We ran HSE06 hybrid DFT on Ag₂MnO₆P (#12) and found that its maximum absolute local magnetic moment on Mn (atomic-sphere integration) is 2.58 μ_B, its maximum absolute local magnetic moment on O (atomic-sphere integration) is 0.43 μ_B and its maximum absolute local magnetic moment on Ag (atomic-sphere integration) is 0.18 μ_B.
We ran r2SCAN meta-GGA on Ga₆Pd₅Y₃ (#59) and found that its cell volume per atom is 17.9 Å3/atom.